Simulation summary

compound  space group  theory  mean atomic volume [A^3/atom]
BiCo2Y6  Immm, no. 71  r2SCAN+rVV10  26.0